{"compound": "MoWCr2N4", "space_group": "P3m1, no. 156", "method": "GGA-PBEsol", "elastic stiffness coefficient c33 [GPa]": 819.1, "elastic stiffness coefficient c44 [GPa]": 226.3, "Poisson's ratio (Hill)": 0.241}
{"compound": "Bi2SbTe", "space_group": "R-3m, no. 166", "method": "GGA-PBEsol", "length of lattice vector a [Å]": 4.602, "unit cell dimension c [Å]": 20.78, "crystallographic density D_x [g/cm3]": 8.723, "mean nearest-neighbor separation [Å]": 3.154, "closest atom–atom distance [Å]": 3.135}
{"compound": "GaIn3Se4", "space_group": "Cm, no. 8", "system": "Ge_In defect (site 3 of 3), 1 in 12", "method": "rVV10", "remark": "doubtful: it relaxed to a cell whose proportions differ from the given one's by over 8%", "substitution energy E_sub [eV]": 1.05}
{"compound": "MnCs2Br6", "system": "thin film exposing the (111) face, about 12 Å thick (on the ordered crystal's own axes)", "method": "GGA-PBEsol", "electron affinity χ [eV]": 5.07}
{"compound": "BiTiHf", "space_group": "Pnma, no. 62", "system": "neutral V_Bi defect, 24-atom cell, from the pure elements", "method": "HSE06", "remark": "doubtful: it includes the strain energy of another functional's geometry", "formation energy [eV]": 2.64}
{"compound": "PbO2", "system": "(110) film, about 9 Å thick, with S for the outermost O", "method": "r²SCAN", "theoretical minimum direct band gap [eV]": 0.934}
{"compound": "Ba2Zn2O2SeTe", "space_group": "P3m1", "system": "(11-20) surface, 6.3 Å film", "method": "GGA-PBEsol", "ionization potential [eV]": 4.41}
{"compound": "MoW3Se4Te4", "space_group": "Pm, no. 6", "method": "r2SCAN+rVV10", "remark": "doubtful: it includes the strain energy of another functional's geometry", "formation energy from the elements [eV per atom]": -0.34}